r²SCAN gives sodium tetrafluoroborate (space group No. 31) a ΔE$_{f}$ of -3.17 eV atom⁻¹. Experimentally, NaBF4 (Cmcm) has a formation enthalpy of -1844.7 kJ/mol (298 K).
r2SCAN+rVV10 predicts that RhHg2 (space group P4/mmm) has a ΔE$_{f}$ of -0.05 eV atom⁻¹. As measured, RhHg2 (P4/mmm) has a formation enthalpy of -13.6 kcal/mol (vapour pressure).